Q: What does PBE+D3(BJ) give for In$_{3}$GaTeSe$_{3}$ in No. 156 ((0001) plane strained biaxially by -1.2%)?
A: The lattice constant a is 4.001 Å, the lattice constant c is 16.73 Å, the density is 5.574 g/cm³, the mean distance to the nearest neighbour is 2.645 Å, the shortest distance from Te to its first shell of neighbours is 2.660 Å and the longest distance from Te to its first shell of neighbours is 2.660 Å.

Task: estimate the DFT (PBEsol) result for MnS in P63/mmc (at 10 GPa).
Answer: lattice constant a 3.177 Å, lattice constant c 5.493 Å, density 6.019 g/cm³, mean distance to the nearest neighbour 2.291 Å, shortest distance from S to its first shell of neighbours 2.291 Å and longest distance from S to its first shell of neighbours 2.291 Å
Experiment gives MnS (α, Fm-3m) at ambient pressure a density of 4.03 g/cm³ (pycnometric or direct).

Task: estimate the DFT (PBEsol) result for Zn$_{2}$BiNbN$_{4}$ in No. 6 ((010) plane strained biaxially by +1.5%).
Answer: lattice constant a 5.409 Å, lattice constant b 3.155 Å, lattice constant c 6.281 Å, density 7.572 g/cm³, mean distance to the nearest neighbour 2.016 Å and longest distance from N to its first shell of neighbours 2.354 Å

Task: estimate the DFT (PBE) result for IrNiC in No. 43.
Answer: lattice constant a 8.836 Å, lattice constant b 9.942 Å and lattice constant c 6.181 Å

Q: What does DFT (PBEsol) give for CrF$_{3}$ in No. 167?
A: The lattice constant a is 4.909 Å, the lattice constant c is 13.22 Å, the density is 3.936 g/cm³ and the mean distance to the nearest neighbour is 1.908 Å.
When it is measured, a = 4.98, c = 13.22 Å (trigonal) and the density is 3.8 g/cm³ (rhombohedral).

Task: estimate the DFT (PBE) result for scheelite-type KTcO$_{4}$ (at a pressure of 6 GPa).
Answer: lattice constant a 5.449 Å, lattice constant c 12.23 Å, density 3.677 g/cm³, mean distance to the nearest neighbour 1.876 Å, shortest distance from K to its first shell of neighbours 2.655 Å and longest distance from K to its first shell of neighbours 2.699 Å
Measurements on KTcO4 (scheelite, I41/a) at ambient pressure find a = 5.654 Å (X-ray diffraction).

Task: estimate the DFT (r2SCAN) result for K2TiMoO6 in P4/mmm (at 20 GPa).
Answer: lattice constant a 3.799 Å, lattice constant c 7.631 Å, density 4.794 g/cm³, mean distance to the nearest neighbour 2.028 Å, shortest distance from O to its first shell of neighbours 1.837 Å and longest distance from O to its first shell of neighbours 1.979 Å

Q: What does r2SCAN+D3(BJ) give for B2NP in P-6m2 (at 4 GPa)?
A: The lattice constant a is 2.889 Å, the lattice constant c is 6.586 Å, the density is 2.324 g/cm³, the mean distance to the nearest neighbour is 1.668 Å, the shortest distance from B to its first shell of neighbours is 1.668 Å and the longest distance from B to its first shell of neighbours is 1.668 Å.

Task: estimate the PBE+D3(BJ) result for TiSnSe$_{4}$ in No. 156 ((0001) plane strained biaxially by +2%).
Answer: lattice constant a 3.749 Å, lattice constant c 11.78 Å, density 5.586 g/cm³, mean distance to the nearest neighbour 2.652 Å, shortest distance from Se to its first shell of neighbours 2.597 Å and longest distance from Se to its first shell of neighbours 2.709 Å

Q: What does DFT (PBEsol) give for a sheet of Al4TeSe2S (+2% uniaxial strain in its plane, at right angles to a shortest lattice vector)?
A: The lattice constant a is 3.749 Å, the lattice constant b is 6.626 Å, the mean distance to the nearest neighbour is 2.439 Å, the height between the outermost atoms is 5.078 Å, the shortest distance from Te to its first shell of neighbours is 2.621 Å and the longest distance from Te to its first shell of neighbours is 2.645 Å.

Q: What does DFT (PBEsol) give for ZrHfO$_{4}$ in No. 115 ((001) plane strained biaxially by +2%)?
A: The lattice constant a is 3.641 Å, the lattice constant c is 5.115 Å, the density is 8.174 g/cm³, the mean distance to the nearest neighbour is 2.086 Å, the shortest distance from O to its first shell of neighbours is 2.081 Å and the longest distance from O to its first shell of neighbours is 2.091 Å.

Q: What does DFT (PBE) give for Cd$_{3}$HgTe$_{4}$ in No. 6 (+3% uniaxial strain parallel to [010])?
A: The lattice constant a is 7.610 Å, the lattice constant b is 4.814 Å, the lattice constant c is 7.960 Å, the density is 5.969 g/cm³, the mean distance to the nearest neighbour is 2.857 Å and the shortest distance from Cd to its first shell of neighbours is 2.851 Å.

Q: What does DFT (PBE) give for MnPd$_{2}$Sb in No. 123 (ferromagnetic)?
A: The lattice constant a is 4.169 Å, the lattice constant c is 3.883 Å, the density is 9.584 g/cm³ and the mean distance to the nearest neighbour is 2.849 Å.

Q: What does DFT (r2SCAN) give for In$_{4}$GaAsSb$_{4}$ in No. 166 (at a pressure of 0.5 GPa)?
A: The lattice constant a is 4.159 Å, the lattice constant c is 52.14 Å, the density is 6.959 g/cm³, the mean distance to the nearest neighbour is 2.913 Å, the shortest distance from Ga to its first shell of neighbours is 2.871 Å and the longest distance from Ga to its first shell of neighbours is 2.871 Å.

Task: estimate the DFT (PBE) result for Sr$_{2}$MnCoO$_{6}$ in No. 225.
Answer: lattice constant a 7.694 Å, density 5.617 g/cm³, mean distance to the nearest neighbour 2.080 Å, shortest distance from O to its first shell of neighbours 1.919 Å and longest distance from O to its first shell of neighbours 1.928 Å

Q: What does DFT (PBEsol) give for AuBiTe$_{2}$O$_{8}$ in No. 3 (at a pressure of 4 GPa)?
A: The lattice constant a is 5.243 Å, the lattice constant b is 5.920 Å, the lattice constant c is 5.211 Å, the density is 8.123 g/cm³, the mean distance to the nearest neighbour is 1.993 Å and the shortest distance from Au to its first shell of neighbours is 2.221 Å.

Q: What does DFT (PBE) give for BiRuFe$_{2}$O$_{6}$ in No. 146?
A: The lattice constant a is 5.347 Å, the lattice constant c is 14.37 Å, the density is 7.251 g/cm³ and the mean distance to the nearest neighbour is 1.997 Å.

Task: estimate the DFT (PBE) result for Lu$_{4}$PO$_{4}$Cl in No. 12 (remark: doubtful).
Answer: lattice constant a 13.60 Å, lattice constant c 7.702 Å, β of the conventional cell 120.7 ° and mean distance from the Lu site to its 4 nearest neighbours 2.186 Å

Q: What does PBE+U give for Eu5Ga2Al3Sn in P-6m2?
A: The lattice constant a is 5.719 Å and the lattice constant c is 10.59 Å.

Q: What does DFT (r2SCAN) give for a two-dimensional (2D) nanosheet of HfTe$_{2}$I$_{2}$?
A: The lattice constant a is 7.441 Å, the lattice constant b is 13.41 Å, the mean distance to the nearest neighbour is 2.843 Å and the height between the outermost atoms is 4.738 Å.

Task: estimate the DFT (PBE) result for zinc-blende GaN in F-43m (at 1.5 GPa).
Answer: lattice constant a 4.536 Å, density 5.959 g/cm³, mean distance to the nearest neighbour 1.964 Å, shortest distance from Ga to its first shell of neighbours 1.964 Å, longest distance from Ga to its first shell of neighbours 1.964 Å and change in volume -0.865 %
In the lab, GaN (cubic, F-43m) at ambient pressure shows a = 4.52 Å (300 K). In the lab, GaN (zincblende, F-43m) at ambient pressure shows a density of 6.08 g/cm³.

Q: What does PBE+D3(BJ) give for Bi$_{2}$Sr$_{2}$CaCu$_{2}$O$_{8}$ (Bi2212) in No. 139?
A: The lattice constant a is 3.724 Å, the lattice constant c is 30.97 Å, the density is 6.869 g/cm³ and the mean distance to the nearest neighbour is 2.154 Å.
As measured, Bi2Sr2CaCu2O8 (I4/mmm) has a = 3.82, c = 30.68 Å (tetragonal, ceramic, tetragonal subcell, X-ray powder diffraction) and a density of 6.4 g/cm³ (2212).

Task: estimate the DFT (PBEsol) result for GeSSe in C2 (I212121 order).
Answer: lattice constant a 8.053 Å, lattice constant b 9.310 Å, lattice constant c 5.590 Å, density 4.042 g/cm³ and mean distance to the nearest neighbour 2.282 Å
Experiment gives GeSSe (β) a density of 3.6 g/cm³ (after shock compression).

Task: estimate the r2SCAN+D3(BJ) result for NbW$_{3}$S$_{8}$ in No. 44 ((010) plane strained biaxially by -2%).
Answer: lattice constant a 3.146 Å, lattice constant b 24.62 Å, lattice constant c 5.456 Å, density 7.080 g/cm³, mean distance to the nearest neighbour 2.399 Å and shortest distance from S to its first shell of neighbours 2.391 Å